DFT results

| compound | system | functional | remark | O 1s binding energy shift in the initial-state approximation, relative to the O mean in the pristine film [eV] | initial-state contribution to the O 1s binding energy shift, referenced to the same atom with no defect present [eV] |
|---|---|---|---|---|---|
| amorphous InGaZnO4 generated with a cooling rate of 270 K/ps | O atom (bonded to 2 In and 2 Zn; 2.79 Å from the defect) at interstitial H (charge +1; as a hydroxyl; nearest metals Zn at 2.4 Å, In at 2.6 Å, Ga at 2.6 Å, In at 2.8 Å and In at 2.9 Å) | DFT (r2SCAN) | not checked against measurements; a learned potential made the glass; without the cell's charged background, about 0.2 eV higher per unit of positive charge; with the core hole its sign may differ | -0.52 | -0.02 |